First-principles data

ZnSe:N ([N] = 10^16.89 cm⁻³, growth temperature 1000 °C, anion share 0.31) was studied in VASP (PBEsol), where its log10 of the holes per cm³ equals 16.85, its acceptor level equals 0.0820 eV, its log10 of the compensating charge per cm³ equals 13.81 and its supersaturation equals -0.387 eV.
Within VASP (PBEsol), zinc-doped CuGaSe2 with a dopant concentration of 10^20.7 cm⁻³, annealed at 400 °C after growth at 950 °C, an anion share of 1, a copper share of 1 and a hydrogen partial pressure of 10^−2 bar is found to have a log10 of the holes per cm³ of 21.07, an acceptor level of 0.0408 eV, a log10 of the compensating charge per cm³ of 20.16 and a supersaturation of -0.307 eV.
Within VASP (PBEsol), 10^19.6 cm⁻³ Ga-doped germanium grown at a temperature of 750 °C is found to have a log10 of the holes per cm³ of 19.60, an acceptor level of 0.00790 eV and a supersaturation of -0.766 eV.
Within VASP (PBEsol with hybrid band edges), CuI:Na ([Na] = 10^15.1 cm⁻³, growth temperature 300 °C, anion share 1) is found to have a log10 of the holes per cm³ of 19.34, a log10 of the compensating charge per cm³ of 17.39, a log10 of the solubility per cm³ of 16.84 and a supersaturation of -0.198 eV.
Within VASP (PBEsol), BP:Be ([Be] = 10^18.55 cm⁻³, growth temperature 1100 °C, anion share 0.1) is found to have a log10 of the holes per cm³ of 18.33, a log10 of the solubility per cm³ of 19.69 and a supersaturation of -0.466 eV.
Within VASP (PBEsol with hybrid band edges), C-doped GaP (10^17.2 cm⁻³) grown at 800 °C with an anion share of 0.35 is found to have a log10 of the holes per cm³ of 17.17, a log10 of the compensating charge per cm³ of 13.95, a log10 of the solubility per cm³ of 14.37 and a supersaturation of 0.949 eV.
Within VASP (PBEsol), a crystal of GaSb with zinc doping of 10^19.26 per cm³, thermally annealed at 350 °C following 400 °C growth at anion share 0.5 under hydrogen at 10^−4 bar is found to have a log10 of the holes per cm³ of 19.29, a log10 of the solubility per cm³ of 20.48 and a supersaturation of -0.509 eV.
a crystal of GaAs with zinc doping of 10^16.6 per cm³, thermally annealed at 450 °C following 600 °C growth at anion share 0.5 under hydrogen at 10^−1 bar was studied in VASP (PBEsol), where its log10 of the holes per cm³ equals 16.71, its acceptor level equals 0.0212 eV and its supersaturation equals -1.08 eV.